[WC] Au3Ag2Sn2 in C2/m: density of states within about 0.2 eV of the Fermi level = 0.356 states/eV per atom
[HSE06] C3Hf3N2Nb2, (110) surface slab, about 9 Å thick (on the ordered crystal's own axes), with B for the outermost C: density of states within about 0.2 eV of the Fermi level = 0.193 states/eV per atom
[r2SCAN] tetragonal Au2PSr in I-4m2, no. 119: density of states within about 0.2 eV of the Fermi level = 0.463 states/eV per atom, mean Fermi velocity = 4.103 10⁵ m/s, shear modulus (Hill average) = 20.74 GPa, Young's modulus (Hill average) = 57.25 GPa, elastic constant C11 = 165.3 GPa, elastic constant C12 = 34.43 GPa
[r2SCAN] CaPt2AlGe in P4/nmm: density of states within about 0.2 eV of the Fermi level = 0.553 states/eV per atom